Calculated properties

* Ge3CO8 (space group Cmmm): PBEsol average electron effective mass 0.24 m_e
* GeSi2O6 (space group C2), [001] axis strained uniaxially by -1.6%: PW91 average electron effective mass 0.57 m_e
* Cu4In3GaO8 (space group P2/m), +1% uniaxial strain along [100]: PBEsol average electron effective mass 0.48 m_e
* 14H-SiC (space group P3m1), -0.75% biaxial strain parallel to (10-10): GFN1-xTB (tight binding) average electron effective mass 0.64 m_e [experiment: unstrained SiC (α, wurtzite, P63mc): electron mass = 0.6 m_e]